Computed values

According to PBE+D3(BJ), a two-dimensional crystal of InS (bilayer, one layer rotated by 180°, S at the hollow site) has a VBM depth below vacuum of 6.08 eV.
At the HSE06@PBE level, a two-dimensional crystal of BiSbSeTe2 (2L, θ = 180°, Te atop Se) (remark: doubtful) shows a VBM depth below vacuum of 5.57 eV.
According to r2SCAN+D3(BJ), a two-dimensional crystal of CaCl2 has a VBM depth below vacuum of 8.62 eV.
According to rev-vdW-DF2, a two-dimensional crystal of PbSe (bilayer, one layer rotated by 180°, Pb at the hollow site) (remark: doubtful) has a VBM depth below vacuum of 6.21 eV.
According to DFT (r2SCAN), a two-dimensional crystal of Zn2PBr (2L, θ = 180°, Br atop Zn) has a VBM depth below vacuum of 4.26 eV.
At the hybrid DFT (HSE06) level, a two-dimensional crystal of WSe2 (2L, θ = 180°, Se atop W) shows a VBM depth below vacuum of 5.43 eV.
At the DFT (PBE) level, a two-dimensional crystal of PtS2 shows a VBM depth below vacuum of 6.36 eV.
According to DFT-LDA, a two-dimensional crystal of ZrS2 has a VBM depth below vacuum of 6.55 eV.
According to rev-vdW-DF2, a two-dimensional crystal of SnBiSbTe4 (bilayer, 0° twist, Te atop Sb) (remark: doubtful) has a VBM depth below vacuum of 5.02 eV.
According to r2SCAN+rVV10, a sheet of BN (two layers, turned 180°, N over a hollow) has a VBM depth below vacuum of 6.08 eV.
At the PBE+D3(BJ) level, a two-dimensional crystal of SnS2 (bilayer, 0° twist, S atop Sn) shows a VBM depth below vacuum of 6.74 eV.
According to HSEsol, a two-dimensional crystal of WS2 (bilayer, 0° twist, S atop W) (remark: doubtful) has a VBM depth below vacuum of 5.72 eV.
According to rev-vdW-DF2, a two-dimensional crystal of BiSbSe3 (two stacked monolayers, same orientation, selenium above deeper-lying selenium) (remark: doubtful) has a VBM depth below vacuum of 5.60 eV.
At the r2SCAN+rVV10 level, a two-dimensional crystal of WSSe (bilayer, 0° twist, S atop Se) (remark: doubtful) shows a VBM depth below vacuum of 4.62 eV.
According to PBE+rVV10L, a two-dimensional crystal of Bi2Se2Te (bilayer, 0° twist, Se atop Bi) has a VBM depth below vacuum of 5.57 eV.
According to DFT (PBE), a two-dimensional crystal of PbSb2Te4 (parallel bilayer, Te-on-Te stacking) has a VBM depth below vacuum of 4.92 eV.
According to WC, a two-dimensional crystal of MoS2 (bilayer, one layer rotated by 180°, S at the hollow site) has a VBM depth below vacuum of 5.46 eV.
According to PBE+D3(BJ), a two-dimensional crystal of ZrSeTe (bilayer, 0° twist, Te atop Se) (remark: doubtful: the smearing may have much effect on the result) has a VBM depth below vacuum of 5.27 eV.